First-principles data

compound  system  functional  remark  excess activation energy of vacancy-mediated hopping over Ti's own (hop barrier difference less vacancy binding) [eV]
Sn-for-Ti substitution in amorphous Ti42Si8N50  average over sites  RPBE on r2SCAN geometries  not checked against measurements; a learned potential made the glass; some hops differ from the host atom's; other atoms move most in some hops; sites were chosen for an easy hop of the host's atom  -1.04
Ru-for-Ti substitution in amorphous Ti38B25N37  average over sites  PBEsol on r2SCAN geometries  not checked against measurements; a learned potential made the glass; the electronic state varies in some hops; some hops differ from the host atom's; sites were chosen for an easy hop of the host's atom  0.76
Mo-for-Ti substitution in amorphous Ti35Al15N50  average over sites  DFT-r2SCAN  not checked against measurements; a learned potential made the glass; the electronic state varies in some hops; some hops differ from the host atom's; sites were chosen for an easy hop of the host's atom  0.19
K-for-Ti substitution in amorphous Ti42C17N41  average over sites  PBEsol on r2SCAN geometries  not checked against measurements; a learned potential made the glass; some hops differ from the host atom's; only 1 site gave a value; sites were chosen for an easy hop of the host's atom  -1.00